DFT results

At the DFT (r2SCAN) level, the (100) surface of Ni3Si (Pm-3m) (L12 structure, 17.3 Å slab, relaxed in the 1×1 cell, cut between atomic planes 1.73 Å apart, with Ni and Si outermost on one side and Ni on the other) (remark: r2SCAN probably overstates the clean faces' magnetism) shows a work function (on the side cut with Ni and Si outermost) of 4.43 eV and a work function (on the side cut with Ni outermost) of 4.91 eV. At the DFT (r2SCAN) level, decohesion at a (111) layer of cobalt atoms substituting for rhodium in Rh (Fm-3m, #225) (Γ_Co = 4.0 nm⁻² (1 per 4 primitive 2D cells), cell charge q = 0, cut between atomic planes spaced by 2.19 Å, post-cleavage state with Co on the geometry-optimized surface) (remark: r2SCAN probably overstates the clean faces' magnetism) shows a work function (of the face with Co) of 4.99 eV. According to r2SCAN+rVV10, Pt(111) under 1.5% of biaxial tension (remark: the slab's magnetism may be an artefact) has a work function of 5.76 eV. According to RPBE on rescaled PBEsol geometries, a Co(243) slab (Fm-3m, #225) (vicinal to (111), no surface reconstruction) (remark: not checked against measurements) has a work function of 4.36 eV. In experiments on Co (fcc, Fm-3m), the work function is 5 eV. According to DFT (r2SCAN), the (0001) surface of SiC (P63mc) (6H polytype, 30.2 Å slab, relaxed in the 1×1 cell, cut between atomic planes 1.89 Å apart, with Si outermost on one side and C on the other) (remark: may depend on the slab's thickness) has a work function (on the side cut with Si outermost) of 5.21 eV and a work function (on the side cut with C outermost) of 4.78 eV. According to DFT (r2SCAN), the (11-20) surface of Zr (P63/mmc) (16.2 Å slab, relaxed in the 1×1 cell, cut between atomic planes 1.62 Å apart) (remark: r2SCAN probably overstates the clean faces' magnetism) has a work function of 3.04 eV. In the lab, Zr (α, P63/mmc) shows a work function of 4.05 eV.